First-principles data

Crystal, Symmetry, Case, Functional, Defect formation energy [eV]
ZrIrAs, Imm2, "neutral As interstitial, 24-atom cell, from the pure elements", DFT-r2SCAN, 2.70
TaMo2CrN2, #99, "neutral Cr vacancy (VCr), 24-atom supercell, elemental reference states", r2SCAN+rVV10, 1.41